According to r2SCAN meta-GGA, In substituting for Bi in Bi2O2Se (I4/mmm) (1 in 10) has a substitutional energy of -0.37 eV.
According to r2SCAN meta-GGA, Co substituting for Pd (next to 6 Hg and 3 La) in LaPdHg (P31m) (1 in 9) has a substitutional energy of 1.86 eV.
According to rVV10, Br substituting for Se (site 5 of 5) in Zr<sub>2</sub>Sn<sub>3</sub>S<sub>5</sub>Se<sub>5</sub> (P3m1) (1 in 15) has a substitutional energy of -0.62 eV.
According to DFT-LDA, Fe substituting for Ru in TaRuCoZn (F-43m) (1 in 8) (remark: doubtful: it includes the strain energy of another functional's geometry) has a substitutional energy of 0.16 eV.
According to r2SCAN+rVV10, Sn substituting for Ge (9-fold site) in BaPd6Ge4 (P-6m2) (1 in 12) has a substitutional energy of 0.01 eV.
At the PET-OMAD-S (machine-learned potential) level, Hf substituting for Ta (14-fold site) in Ta<sub>4</sub>Mo<sub>3</sub> (I4/mmm) (1 in 20) shows a substitutional energy of 0.49 eV.
At the HSE06 hybrid DFT level, As substituting for Se in ordered Mg<sub>0.25</sub>Cd<sub>0.75</sub>Se (P-43m) (1 in 16) shows a substitutional energy of 2.85 eV.
According to r2SCAN meta-GGA, Pt substituting for Au (site 1 of 3) in Ba<sub>3</sub>Au<sub>4</sub> (R-3) (1 in 16) has a substitutional energy of -0.27 eV.
At the DFT (PBEsol) level, Pd substituting for Au in Y<sub>2</sub>Rh<sub>3</sub>Au (R-3m) (1 in 4) shows a substitutional energy of -0.20 eV.
At the r2SCAN+D3(BJ) level, N substituting for S (site 2 of 3) in Pt4S3Se4Te (P1) (1 in 6) shows a substitutional energy of 3.73 eV.
At the BEEF-vdW level, Co substituting for Ni in FeNiSe<sub>4</sub> (C2/m) (1 in 6) (remark: doubtful: it includes the strain energy of another functional's geometry) shows a substitutional energy of -0.08 eV.
According to r2SCAN+D3(BJ), Ta substituting for Nb in Ti<sub>4</sub>NbAl<sub>11</sub> (P4mm) (1 in 4) has a substitutional energy of 0.24 eV.
At the DFT-LDA level, Sb substituting for In in copper indium telluride (CuInTe<sub>2</sub>) (I-42d) (1 in 8) shows a substitutional energy of 1.62 eV.
At the HSE06 hybrid DFT level, Ga substituting for In (next to 2 N and 2 P) in In<sub>3</sub>NP<sub>2</sub> (I-4m2) (1 in 15) shows a substitutional energy of -0.35 eV.
According to r2SCAN meta-GGA, Ag substituting for Rh in Zr5Rh2Pt (Fmmm) (1 in 8) has a substitutional energy of 1.90 eV.
At the DFT (PBEsol) level, Ir substituting for Co in ScHfRuCo (F-43m) (1 in 8) (remark: doubtful) shows a substitutional energy of -1.29 eV.
According to PET-OMat-S (machine-learned potential), Sn substituting for W in WRh<sub>3</sub> (P6<sub>3</sub>/mmc) (1 in 6) has a substitutional energy of 0.27 eV.
According to r2SCAN meta-GGA, Cu substituting for Ag (site 2 of 4) in AgAl (Fmm2) (1 in 12) has a substitutional energy of -0.13 eV.
At the DFT (PBEsol) level, C substituting for B in NbPtB (Cmcm) (1 in 10) shows a substitutional energy of 1.64 eV.
According to r2SCAN+SOC, Al substituting for Si (9-fold site) in PdNi<sub>2</sub>Si<sub>4</sub> (R-3m) (1 in 16) (remark: doubtful: it includes the strain energy of another functional's geometry) has a substitutional energy of -0.42 eV.
At the DFT (PBEsol) level, Pd substituting for Si in Heusler MnCo2Si (Fm-3m) (1 in 8) shows a substitutional energy of 2.33 eV.
At the DFT (PBEsol) level, Ni substituting for Ir in BaIr<sub>2</sub>RhGa<sub>4</sub> (R-3m) (1 in 8) shows a substitutional energy of 0.24 eV.
According to r2SCAN meta-GGA, B substituting for Ge (4-fold site) in germanium nitride (Ge<sub>3</sub>N<sub>4</sub>) (I4<sub>1</sub>/amd) (1 in 12) has a substitutional energy of 2.24 eV.
According to r2SCAN meta-GGA, As substituting for Se in Cu<sub>2</sub>InSeS<sub>2</sub> (Cc) (1 in 6) has a substitutional energy of 1.08 eV.
At the DFT (PBEsol) level, Ge substituting for P (site 3 of 3) in In<sub>5</sub>AlP<sub>6</sub> (C2) (1 in 18) (remark: doubtful: it relaxed to a cell whose proportions differ from the given one's by over 8%) shows a substitutional energy of 1.61 eV.
At the SG4 level, Zn substituting for In (site 2 of 3) in In3Al2N3P2 (Cm) (1 in 9) (remark: doubtful: it includes the strain energy of another functional's geometry) shows a substitutional energy of 0.02 eV.
At the SCAN+rVV10 level, H substituting for O in rhombohedral LaAlO3 (R-3c) (1 in 24) (remark: doubtful: it includes the strain energy of another functional's geometry) shows a substitutional energy of 6.95 eV.
According to r2SCAN+rVV10, Sr substituting for Sc in CaScCuS<sub>3</sub> (Cmcm) (1 in 6) has a substitutional energy of 1.71 eV.
At the PET-OMAD-S (machine-learned potential) level, Ag substituting for Sn (3-fold site) in Sn2Ge4SeTe5 (P3m1) (1 in 6) shows a substitutional energy of 0.59 eV.
At the HSE06 hybrid DFT level, Al substituting for Pt in TaPt<sub>2</sub> (I4/mmm) (1 in 18) shows a substitutional energy of 0.16 eV.
At the N12 level, Cl substituting for C (site 3 of 3) in Ti<sub>4</sub>TaAl<sub>2</sub>C<sub>3</sub> (R3m) (1 in 12) (remark: doubtful: it includes the strain energy of another functional's geometry) shows a substitutional energy of 1.42 eV.
According to PET-OMat-S (machine-learned potential), Rh substituting for Ge in germanium disulfide (GeS<sub>2</sub>) (I-42d) (1 in 10) has a substitutional energy of 1.82 eV.